Computed values

MoN (Pnma), Ca migration by the vacancy mechanism, on Mo's site, paired with a vacancy of Mo, axes b < c < a by PBEsol on r2SCAN geometries (remark: not checked against measurements; the perfect host can distort, which makes this less sure; a structure wasn't relaxed in its final electronic state) -> solute-vacancy binding energy (positive if they attract) 0.51 eV
tetragonal Nb4N3 (I4/mmm, tetragonal), Au diffusion via vacancies, substitutional on the Nb site, paired with V_Nb by PBEsol on r2SCAN geometries (remark: not checked against measurements; a lower resting form in this method isn't counted) -> solute-vacancy binding energy (positive if they attract) 0.67 eV
tetragonal Ti2N (P42/mnm, tetragonal), Fe diffusion via vacancies, substitutional on the Ti site, paired with V_Ti by optB86b-vdW on r2SCAN geometries (remark: not checked against measurements) -> solute-vacancy binding energy (positive if they attract) 0.46 eV
orthorhombic RhSi (Pnma, orthorhombic), Ti diffusion via vacancies, replacing rhodium, paired with a rhodium vacancy, b the shortest and c the longest axis by RPBE on r2SCAN geometries (remark: not checked against measurements) -> solute-vacancy binding energy (positive if they attract) 0.28 eV
cubic RuAl (Pm-3m, cubic), Pd diffusion via vacancies, starting from Pd_Al + V_Al, lowest-energy pair with Pd moved to the Ru site by RPBE on r2SCAN geometries (remark: not checked against measurements; a structure wasn't relaxed in its final electronic state; a lower, disordered structure isn't counted; the vacancy wasn't relaxed in its final electronic state) -> solute-vacancy binding energy (positive if they attract) 0.43 eV
tetragonal Ru2Al3 (I4/mmm, tetragonal), Zn diffusion via vacancies, substitutional on the Ru site, paired with V_Ru by RPBE on r2SCAN geometries (remark: not checked against measurements) -> solute-vacancy binding energy (positive if they attract) 0.36 eV
tetragonal NbAl3 (I4/mmm, tetragonal), Ti diffusion via vacancies, substitutional on the Al site, paired with V_Al by PBEsol on r2SCAN geometries (remark: not checked against measurements) -> solute-vacancy binding energy (positive if they attract) 0.20 eV
trigonal V2N (P-31m, trigonal), Be diffusion via vacancies, on the V sublattice, in a pair with one V vacancy by PBEsol on r2SCAN geometries (remark: not checked against measurements; a structure wasn't relaxed in its final electronic state) -> solute-vacancy binding energy (positive if they attract) 0.38 eV